Computed values

Compound; Case; Functional; Remark; Result
gas-phase protolytic ligand exchange between Al(CH₃)₂Cl and HN(CH₃)₂ forming Al(N(CH₃)₂)(CH₃)₂ and HCl; -; collision-limit rate theory on ωB97M-V//ωB97X-D3(BJ); "this method missed its lab check on rates; no saddle was found, and the real rate may be far lower; the pair may be trapped as a complex"; "log₁₀ of an upper limit to the reaction efficiency per collision at 100 °C in the high-pressure limit -12.1; log₁₀ of an upper limit to the reaction efficiency per collision at 200 °C in the high-pressure limit -9.9; log₁₀ of an upper limit to the reaction efficiency per collision at 300 °C in the high-pressure limit -8.4; log₁₀ of an upper limit to the reaction efficiency per collision at 400 °C in the high-pressure limit -7.4"
the gas-phase ligand exchange Co(tmeda)Cl2 + BH3 → CoH(tmeda)Cl + BH2Cl; tmeda: tetramethylethylenediamine; collision-limit rate theory on ωB97M-V//ωB97X-D3(BJ); "not checked against measurements; no saddle was found, and the real rate may be far lower"; "log₁₀ of an upper limit to the reaction efficiency per collision at 100 °C in the high-pressure limit -10.4; log₁₀ of an upper limit to the reaction efficiency per collision at 200 °C in the high-pressure limit -7.9; log₁₀ of an upper limit to the reaction efficiency per collision at 300 °C in the high-pressure limit -6.3; log₁₀ of an upper limit to the reaction efficiency per collision at 400 °C in the high-pressure limit -5.2"
gas-phase ligand exchange Ni(CH2CHCH2)Cp + Al(CH3)2Cl → NiCpCl + Al(CH2CHCH2)(CH3)2; -; collision-limit rate theory on ωB97M-V//ωB97X-D3(BJ); "not checked against measurements; no saddle was found, and the real rate may be far lower; one step's saddle wasn't found in DFT; needs a change of spin, so may be far slower"; "log10 of an upper bound on the reaction probability per collision (100 °C, triplet path, high-pressure limit) -10.6; log10 of an upper bound on the reaction probability per collision (200 °C, triplet path, high-pressure limit) -8.2; log10 of an upper bound on the reaction probability per collision (300 °C, triplet path, high-pressure limit) -6.6; log10 of an upper bound on the reaction probability per collision (400 °C, triplet path, high-pressure limit) -5.5"
gas-phase ligand exchange Al(CH3CH(CH3)O)(CH3)2 + SiH3N(CH3)2 → Al(N(CH3)2)(CH3)2 + SiH3OCH(CH3)2; -; collision-limit rate theory on ωB97M-V//ωB97X-D3(BJ); "not checked against measurements; no saddle was found, and the real rate may be far lower"; "log₁₀ of an upper limit to the reaction efficiency per collision at 100 °C in the high-pressure limit -1.7; log₁₀ of an upper limit to the reaction efficiency per collision at 200 °C in the high-pressure limit -1.5; log₁₀ of an upper limit to the reaction efficiency per collision at 300 °C in the high-pressure limit -1.3; log₁₀ of an upper limit to the reaction efficiency per collision at 400 °C in the high-pressure limit -1.2"
gas-phase reaction Al(CH3CH(CH3)O)(CH3)2 + Si(OH)(OSiH3)3 → Al(OSi(OSiH3)3)(CH3)2 + CH3CH(CH3)OH; "second reactant: a molecular model of a lone silanol; surface modeled: silica"; ωB97M-V//ωB97X-D3(BJ); "not checked against measurements; no saddle was found, and the real rate may be far lower; the pair has a much lower bound form, so the molecule may stay on the site instead"; log₁₀ of an upper limit to the reaction efficiency per collision at 400 °C in the high-pressure limit -0.1
protolytic elimination of HCl from AlCl₃ + H₂O₂ to form Al(OOH)Cl₂ in the gas phase; -; collision-limit rate theory on ωB97M-V//ωB97X-D3(BJ); "this method missed its lab check on rates; no saddle was found, and the real rate may be far lower; a second search found a slower path, over a saddle"; "log₁₀ of an upper limit to the reaction efficiency per collision at 100 °C in the high-pressure limit -1.0; log₁₀ of an upper limit to the reaction efficiency per collision at 200 °C in the high-pressure limit -0.9; log₁₀ of an upper limit to the reaction efficiency per collision at 300 °C in the high-pressure limit -0.8; log₁₀ of an upper limit to the reaction efficiency per collision at 400 °C in the high-pressure limit -0.8"
protolytic elimination of HCl from Al(CH₃)₂Cl + CH₃OH to form Al(CH₃O)(CH₃)₂ in the gas phase; -; collision-limit rate theory on ωB97M-V//ωB97X-D3(BJ); "this method missed its lab check on rates; no saddle was found, and the real rate may be far lower"; "log₁₀ of an upper limit to the reaction efficiency per collision at 100 °C in the high-pressure limit -4.8; log₁₀ of an upper limit to the reaction efficiency per collision at 200 °C in the high-pressure limit -4.0; log₁₀ of an upper limit to the reaction efficiency per collision at 300 °C in the high-pressure limit -3.5; log₁₀ of an upper limit to the reaction efficiency per collision at 400 °C in the high-pressure limit -3.1"
gas-phase ligand exchange Al(CH3CH(CH3)O)(CH3)2 + Zn(C2H5)2 → Al(C2H5)(CH3)2 + Zn(CH3CH(CH3)O)(C2H5); -; collision-limit rate theory on ωB97M-V//ωB97X-D3(BJ); "not checked against measurements; no saddle was found, and the real rate may be far lower"; "log₁₀ of an upper limit to the reaction efficiency per collision at 100 °C in the high-pressure limit -10.8; log₁₀ of an upper limit to the reaction efficiency per collision at 200 °C in the high-pressure limit -8.4; log₁₀ of an upper limit to the reaction efficiency per collision at 300 °C in the high-pressure limit -6.9; log₁₀ of an upper limit to the reaction efficiency per collision at 400 °C in the high-pressure limit -5.9"
gas-phase reaction HfCl4 + SiH(OSiH3)3 → Hf(Si(OSiH3)3)Cl3 + HCl; "second reactant: a molecular model of a hydride; surface modeled: silica"; collision-limit rate theory on ωB97M-V//ωB97X-D3(BJ); "not checked against measurements; no saddle was found, and the real rate may be far lower; the new group bends back onto the metal, which a surface may not allow; one step's saddle wasn't found in DFT"; "log₁₀ of an upper limit to the reaction efficiency per collision at 100 °C in the high-pressure limit -31.2; log₁₀ of an upper limit to the reaction efficiency per collision at 200 °C in the high-pressure limit -24.8; log₁₀ of an upper limit to the reaction efficiency per collision at 300 °C in the high-pressure limit -20.6; log₁₀ of an upper limit to the reaction efficiency per collision at 400 °C in the high-pressure limit -17.7"
bimolecular gas-phase exchange ScCl₃ + AlH₃ → ScHCl₂ + AlH₂Cl; -; collision-limit rate theory on ωB97M-V//ωB97X-D3(BJ); "not checked against measurements; no saddle was found, and the real rate may be far lower; the pair may be trapped as a complex"; "log₁₀ of an upper limit to the reaction efficiency per collision at 100 °C in the high-pressure limit -5.9; log₁₀ of an upper limit to the reaction efficiency per collision at 200 °C in the high-pressure limit -4.4; log₁₀ of an upper limit to the reaction efficiency per collision at 300 °C in the high-pressure limit -3.3; log₁₀ of an upper limit to the reaction efficiency per collision at 400 °C in the high-pressure limit -2.6"
bimolecular gas-phase exchange Al(CH₃)₂Cl + Al(C₂H₅)₃ → Al(C₂H₅)(CH₃)Cl + Al(C₂H₅)₂(CH₃); -; ωB97M-V//ωB97X-D3(BJ); "not checked against measurements; no saddle was found, and the real rate may be far lower"; "log₁₀ of an upper limit to the reaction efficiency per collision at 100 °C in the high-pressure limit -0.1; log₁₀ of an upper limit to the reaction efficiency per collision at 200 °C in the high-pressure limit -0.1; log₁₀ of an upper limit to the reaction efficiency per collision at 300 °C in the high-pressure limit -0.1; log₁₀ of an upper limit to the reaction efficiency per collision at 400 °C in the high-pressure limit -0.1"
protolytic elimination of HCl from ZnCl₂ + H₂O₂ to form Zn(OOH)Cl in the gas phase; -; collision-limit rate theory on ωB97M-V//ωB97X-D3(BJ); "this method missed its lab check on rates; no saddle was found, and the real rate may be far lower"; "log₁₀ of an upper limit to the reaction efficiency per collision at 100 °C in the high-pressure limit -12.0; log₁₀ of an upper limit to the reaction efficiency per collision at 200 °C in the high-pressure limit -9.3; log₁₀ of an upper limit to the reaction efficiency per collision at 300 °C in the high-pressure limit -7.5; log₁₀ of an upper limit to the reaction efficiency per collision at 400 °C in the high-pressure limit -6.3"